Simulation summary

Within r2SCAN meta-GGA, an O vacancy with added Cl near the interface of amorphous SiO2 on amorphous InGaZnO4 (model 2) (1.3 Å into the amorphous InGaZnO4 from interface 2) (remark: one site in one model; shallow levels aren't counted) is found to have a lowest-formation-energy charge state across the whole amorphous InGaZnO₄ band gap of 1 e.